First-principles data

PBEsol ΔSCF on r²SCAN+rVV10 geometries predicts that a Cl atom (in BCl2; bonded to B; one of 2 alike) of reacted BCl3 (split into CH3BCl2 (with CH3 from the slab, with no bond to the surface) and Cl (on Si)) on α-cristobalite SiO2(101) with 2.4 OSiMe3 and 2.4 OH per nm² (coverage 0.61 per nm²) (remark: not checked against measurements; one of several forms of this termination; other products may be lower) has a Cl 2p3/2 XPS chemical shift referenced to the Cl atom bonded to B in the free BCl3 molecule of -1.82 eV.